| Formula | Symmetry | Theory | net spin moment [μ_B/atom] |
|---|---|---|---|
| LiMo2O6 | R3 | r²SCAN+rVV10 | 0.00 |
| InGaS2 | Pmn21 | r²SCAN+rVV10 | 0.00 |